First-principles data

HSE06 on r2SCAN geometries run on amorphous form of InGaZnO4, O atom (bonded to 3 In; 3.36 Å from the defect) at interstitial H (charge -1; as a hydroxyl; nearest metals Ga at 2.3 Å, In at 2.8 Å, In at 2.9 Å, In at 3.2 Å and In at 3.3 Å) (remark: such values missed their lab check; a learned potential made the glass; it may ionize in a larger cell; metals trap two of the electrons, and in HSE06 such forms are almost never as stable as charge +1) finished: quadrupole coupling C_Q of ¹⁷O = 4.81 MHz